Simulation summary

At the LAK on r2SCAN geometries level, an O atom (bonded to 4 In; 3.14 Å from the defect) at an O vacancy (charge 0; the missing O was bonded to 3 In; nearest metals In at 1.9 Å, In at 2.4 Å, In at 3.1 Å, In at 3.7 Å and In at 3.8 Å) in non-crystalline In2O3 (remark: such values missed their lab check; a learned potential made the glass; the structure isn't a minimum in HSE06; it may ionize in a larger cell; includes a lasting rearrangement of the glass) shows a quadrupole coupling C_Q of ¹⁷O of -1.78 MHz.
At the PBE0-D3(BJ)/SMD//B3LYP-D4 level, the reaction HF + Ga(OH)2(NH2)(H2O) → NH3 + GaF(OH)2(H2O) in aqueous solution (1 M undissociated species in pure water, implicit solvent only) (remark: checked against only a few measurements; the continuum hydrates HF too weakly) shows a Gibbs energy of reaction at 25 °C of 3.0 kJ/mol.
At the r2SCAN+rVV10 level, Au_2 on bare Si(100)-p(2×2) with tilted (buckled) dimers (adsorbed without reacting with the surface) (remark: this method missed its lab check; may include a change of the surface itself; a much lower form may have been missed; the heaped form may be barely stable, or a saddle) shows an energy of the heaped or upright form less the flat-lying form of 2.67 eV.
At the PBE0-D3(BJ)//ωB97X-D3(BJ) level, the gas-phase dissociative ionization e⁻ + Co(CO)2(NO)(PH3) → Co(CO)2(NO) + PH3⁺ + 2 e⁻ (remark: not checked against measurements) shows a thermochemical threshold energy at 0 K of 10.96 eV.
According to LAK on r2SCAN geometries, an O atom (neighbours Ga at 1.83 Å (which has 4 O), Zn at 1.86 Å (3 O), Ga at 1.92 Å (3 O); 2.27 Å from the defect) at an O vacancy (charge 0; the missing O was bonded to 1 In, 1 Ga and 1 Zn; nearest metals Ga at 1.5 Å, In at 1.9 Å, Zn at 2.2 Å, Ga at 3.3 Å and Ga at 3.4 Å) in low-density amorphous InGaZnO4 (4.75 g/cm³) (remark: such values missed their lab check; a learned potential made the glass) has a quadrupole coupling C_Q of ¹⁷O of 3.65 MHz and a field-gradient asymmetry η of 0.73.
At the RPBE-D3//r2SCAN+rVV10 level, tricarbonyl(1,3-cyclohexadiene)ruthenium adsorbed on amorphous Si2N2O with 1.7 NH2, 3.4 OH and 3.4 NH per nm² (molecularly adsorbed at 0.85 per nm²) (remark: not checked against measurements; one small patch, and a learned potential made the glass; the surface is metastable, as it has a lower form) shows an adsorption energy (negative if bound) of -0.81 eV.
At the r2SCAN-D4/SMD//B3LYP-D4 with no outer waters and a literature proton hydration energy level, the aqueous half-reaction [RuO3(OH)(H2O)] + e⁻ ⇌ [RuO3(OH)(H2O)]⁻ (remark: the same calculation in ωB97M-V/SMD missed its lab check; the method's mean absolute error on like measurements is 0.26 V) shows a standard reduction potential vs SHE of 0.89 V.
According to ωB97M-V//ωB97X-D3(BJ), the electron-induced breakup of a free Sb(SH) molecule into atomic antimony, the SH⁺ cation and 2 outgoing electrons (remark: not checked against measurements) has a thermochemical threshold energy at 0 K of 12.78 eV.